Simulation summary

- Ga2Te5 (I4/m), +2.4% biaxial strain in the (001) plane, other dimensions held: WC strain-induced change in total energy 6.400 meV atom⁻¹, average in-plane normal stress (+ tensile, − compressive) 1.113 GPa